When MoW2TaP4 in Pmm2 is calculated with optB88-vdW, the ΔEf is -0.56 eV per atom.
When MoTi3Si2 in Fmm2 (-1% strain applied along the [010] axis) is calculated with r2SCAN, the unit-cell parameter a is 4.963 Å, the unit-cell parameter b is 8.348 Å, the c is 8.666 Å, the mass density is 5.471 g/cm3, the average nearest-neighbour interatomic distance is 2.551 Å and the minimum first-shell coordination distance d_min of Ti is 2.573 Å.